When the reaction ZnEt* → Zn* + Et* (further dissociation; following ZnEt2 → ZnEt* + Et*; the grafted Zn is bonded to three Ir of the surface) on bare Ir(111) surface (1.02 nm² cell) is calculated with RPBE//r2SCAN+rVV10 (remark: not checked against measurements), the reaction energy (ΔE_rxn) is 0.53 eV.
We ran PBEsol at r2SCAN's lattice on the (Li(Zn) + N(O)) complex in InGaZnO4 (space group #10) (Ga and Zn ordered in rows, charge +3, C1 symmetry) (remark: further local modes may be missing) and found that its defect bond length d_N-O (shortest) is 1.328 Å and its interatomic distance d_Li–O from the defect Li, averaged over 2 adjacent O atoms is 1.795 Å.
When Al3Ta deposition by thermal ALD with successive exposures of aluminum-terminated Al3Ta(110) to TaBr5, Al(N(CH3)2)3 and H2 (doses: 10 Pa for 2 s then 100 Pa for 10 s then 100 Pa for 10 s, with 5 s purges) is calculated with a mean-field microkinetic model on rev-vdW-DF2 (worse than guessing on published processes) (remark: this model missed its lab check; saturation is unsure, as dense layers rebuild the surface; by-products leave only because the model's crowding weakens their binding; the cycles deposit an excess of the co-reactant's metal, off the film's composition; the amount may depend on the film's assumed reach; the co-reactant alone keeps depositing its own metal), the net Al deposition per ALD cycle at 400 °C is 320 atoms/nm² and the net Ta deposition per ALD cycle at 400 °C is 12 atoms/nm².
We ran CCSD(T)//ωB97X-D3(BJ) on gas-phase HNSi fragmenting into SiN and atomic hydrogen (parent molecule: iminosilylene) (remark: not checked against measurements) and found that its bond dissociation energy at 0 K is 5.50 eV.
When the reaction Zr(NMe2)4 → Zr(NMe2)3* + NMe2* (with further changes of bonds; Zr(NMe2)4 = tetrakis(dimethylamido)zirconium) on hydroxylated m-ZrO2(-111) slab carrying 4.5 bridging OH per nm² (1.33 nm² cell) is calculated with HSE06-D3(BJ)//r2SCAN+rVV10 (remark: not checked against measurements; other bonds change too), the reaction energy from the separated reactants to the adsorbed products is -4.59 eV.
When the etch step (*O)3HfF + HF(g) → (*O)2HfF2···*OH (HF adding across the Hf-O back bond; Hf in place of the reacting Si atom) on OH-terminated SiO2(101) (α-cristobalite, single silanols, 4.9 OH nm⁻²) (1.63 nm² cell) is calculated with rev-vdW-DF2//r2SCAN+rVV10 (remark: r2SCAN+rVV10 missed its lab check on barriers; a lower path may exist), the intrinsic activation barrier (referenced to the adsorbed reactants) is 0.39 eV, the ΔE‡ measured from the separated reactants is -0.44 eV and the energy barrier for the reverse reaction is 0.35 eV.
When (O2)_i in amorphous In–Ga–Zn–O (In:Ga:Zn = 2:1:1) (at a site beside a void where it rests at charge 0 as a triplet O2 molecule, with O bonded to no metal, and O bonded to Zn at 2.49 Å) is calculated with r2SCAN (remark: a learned potential made the glass; not checked against measurements, and a related check on crystals missed; one site in one model), the correlation energy U is 0.33 eV.
When wurtzite GaN with Zn on 4.17% of the cation sites and Ti on 4.17% of the cation sites (stress-free, one quasi-random Ga44Zn2Ti2N48 cell, single domain) is calculated with HSE06 (remark: not checked against measurements), the elastic modulus C11 is 354 GPa, the elastic modulus C12 is 134 GPa, the elastic modulus C13 is 101 GPa, the elastic modulus C33 is 381 GPa and the elastic modulus C44 is 96 GPa.
When dichlorobis(cyclopentadienyl)hafnium adsorbed on a full inhibitor layer of (dimethylamino)trimethylsilane (bound by SiMe3(NMe2) + H* → SiC3H9* + C2H7N; 2.5 per nm²), less one molecule per cell, on a-HfO2 with a surface OH coverage of 6.7 per nm² (1.19 nm² cell, gas at 10 Pa) is calculated with transition-state theory on HSE06-D3(BJ)//r2SCAN+rVV10 (remark: not checked against measurements; one patch of a glass that a learned potential made; with estimated vibrations), the lg θ_eq for molecular adsorption at 250 °C, with no reactions considered is -1.8.
We ran r2SCAN on 3C-SiC:Sb (F-43m, [Sb] = 1.8×10²¹ cm⁻³, 3.7% of Si sites) (periodic array of neutral dopants, at the undoped r2SCAN lattice, no spin-orbit coupling) (remark: the same calculation in HSE06 missed its lab check) and found that its Fermi energy measured from the top of the valence band is 2.395 eV, its optical (conductivity) effective mass of electrons is 0.383 m_0 and its unscreened plasma frequency is 2.54 eV.
We ran PBE0-D3(BJ)/SMD//B3LYP-D4 on the acidic hydrolysis of Si(OH)3-Cl with H3O⁺ in aqueous solution (Si–Cl bond scission) (3 further explicit waters, etchant at 1 mol/L, associative path) (remark: this method missed its lab check; the change with temperature is unreliable; probably too high, as the hydronium must stay beside the bond) and found that its log₁₀(k_TST/s⁻¹) per bond (80 °C, [etchant] = 1 M) is 1.3 and its log₁₀(k_TST/s⁻¹) per bond (160 °C, [etchant] = 1 M) is 1.5.
We ran rev-vdW-DF2 on the reaction HCOOH* + Cl* → HCOO* + HCl* on the Mo(321) surface (remark: not checked against measurements) and found that its reaction energy relative to isolated adsorbed species, without coadsorbate interactions is 1.37 eV.